pyrite-type platinum diphosphide in Pa-3, (001)-oriented surface, t_film = 5.7 Å
functional: MACE-MPA-0 (machine-learned potential)
surface energy: 1.16 J/m^2

AuSe in C2/m, (010) surface, 5.6 Å film
functional: DFT (PBE)
remark: doubtful: it includes the strain energy of another functional's geometry
surface energy: 0.63 J/m^2

L11 PtCu in R-3m, (10-10) surface, 4.7 Å film
functional: BLYP
remark: doubtful: it includes the strain energy of another functional's geometry
surface energy: 1.37 J/m^2

europium sulphide in Fm-3m, (001)-oriented surface, t_film = 8.6 Å
functional: DFT (PBE)
remark: doubtful: it includes the strain energy of another functional's geometry
surface energy: 0.45 J/m^2

Ni3Pd2PtSi3 in Amm2, (010)-oriented surface, t_film = 21.0 Å
functional: MACE-MPA-0 (machine-learned potential)
surface energy: 1.66 J/m^2

nickel monogermanide in R-3m, (11-20)-oriented surface, t_film = 9.8 Å
functional: DFT (LDA)
surface energy: 1.00 J/m^2

VGe2 in P6222, (0001) surface, 6.6 Å film
functional: DFT (LDA)
remark: doubtful: it includes the strain energy of another functional's geometry
surface energy: 1.92 J/m^2

Y2O3 in R-3c, (0001) surface, 5.0 Å film
functional: DFT (PBEsol)
surface energy: 1.42 J/m^2
experiment: Y2O3 (cubic, Ia-3): mean surface energy = 1.66 J/m² (surface enthalpy)

La3Y in P63/mmc, (0001)-oriented surface, t_film = 6.0 Å
functional: DFT (PBE)
surface energy: 0.70 J/m^2

V2Mn in P-3m1, (0001) surface, 10.4 Å film
functional: DFT (LDA)
remark: doubtful: it includes the strain energy of another functional's geometry
surface energy: 3.27 J/m^2

ThSi2-type barium digermanide, (110)-oriented surface, t_film = 10.0 Å
functional: BLYP
remark: doubtful: it includes the strain energy of another functional's geometry
surface energy: 0.31 J/m^2

ordered Mg0.75Zn0.25O in R-3m, (11-20)-oriented surface, t_film = 7.5 Å
functional: PET-OMAD-S+D3(BJ) (machine-learned potential)
surface energy: 2.65 J/m^2